| compound | space group | system | functional | remark | result |
|---|---|---|---|---|---|
| HfO2 | Pca21, No. 29 | missing oxygen atom complexed with zirconium on the hafnium site, charge -1, spin 1/2, on the O site with 4 Hf at a mean 2.18 Å, about C1 symmetry, nucleus: O with 3 Hf at 2.02 to 2.17 Å, 5.48 Å from the atom with the most spin | hybrid DFT (HSE06) | the electron may be partly the host's own | l = 1 component of the spin population in the atom's PAW sphere 0.003 electrons |
| chlorine-passivated (2×1) reconstruction of the germanium (001) surface, outside the reaction site | - | reaction Si3H8(g) → SiH(SiH3)2* + H* (dissociative adsorption) at the two atoms of one dimer (bare Ge and bare Ge), 2.56 nm² surface cell | rev-vdW-DF2//r2SCAN+rVV10 | not checked against measurements | adsorption energy of the reactant before it reacts (negative values mean binding) -0.82 eV; energy of reaction, from isolated reactants to product -1.45 eV |
| 4H-SiC | P63mc, No. 186 | fluorine interstitial defect complexed with a carbon-on-silicon antisite, h configuration on the Si sublattice, M(q = 0) = 1 μ_B, M(q = -1) = 0 μ_B, with the q = -1 state metastable | hybrid DFT (HSE06) | one charge is never the lowest (negative U); the pair isn't bound at some charges; such values missed their lab check | emission FWHM at 0 K for hole capture in charge state -1 0.56 eV |
| reaction Ru(Me-amd)2(CO)2* → Ru(Me-amd)(CO)2* + Me-amd* on Al-terminated RuAl(100) precovered with 1.9 CH3CH(CH2)CH3 per nm² | - | 1.61 nm² cell, Me-amd: N,N'-dimethylacetamidinate | harmonic transition-state theory on RPBE//rev-vdW-DF2 | the barrier may be far too high, as the path may not begin at the reactant's lowest pose; DFT didn't follow the whole path; may be too fast, as any rise to the separated fragments isn't counted | log10 of the reactive sticking coefficient at 300 °C, neglecting site blocking by the layer -20.9 |
| gas-phase ligand exchange between ReCl5 and Zn(C2H5)2 to form Re(C2H5)Cl4 and Zn(C2H5)Cl | - | - | ωB97X-D3(BJ) | - | newly formed Zn–Cl bond distance in product 2 2.11 Å; Zn–Cl Mayer bond order in the second product (new bond) 1.02; charge on the zinc centre in the second product by Hirshfeld partitioning 0.50 e |
| 7.6×10²⁰ cm⁻³ Pb-doped SiC (polytype 3C, F-43m, Si-site dopant fraction 1.56%) | - | periodic charge-neutral doping, pristine r2SCAN lattice constants, SOC not included | LAK on r2SCAN geometries | not checked against measurements | doping-induced shift of the lowest sublevel of the split valence band edge -0.311 eV; spectral weight of the lowest VBM-derived level 15 %; doping-induced shift of the second-lowest sublevel of the split valence band edge 0.059 eV; spectral weight in the next-to-lowest level arising from valence band edge splitting 82 % |
| amorphous mixed oxide of indium, gallium and zinc in the atomic proportions 2:1:3 | - | Zn atom (bonded to 4 O at 1.99 to 2.05 Å), quenched structure 5, no defects | LAK on r2SCAN geometries | such values missed their lab check; a learned potential made the glass | electric quadrupole interaction constant C_Q(⁶⁷Zn) 17.5 MHz |
| reaction AlH3(N(CH3)3)* → AlH2(N(CH3)3)* + H* on Al/Ni-terminated NiAl(110) precovered with 3.7 (Cp) per nm² | - | surface cell area 1.64 nm² | rev-vdW-DF2 | this method missed its lab check on clean surfaces' barriers; the layer rearranges into a higher form than its reference, and a lower one may exist; the clean surface's cell may differ in width | ΔΔE_TS (covered − clean, each vs. gas phase) 0.86 eV |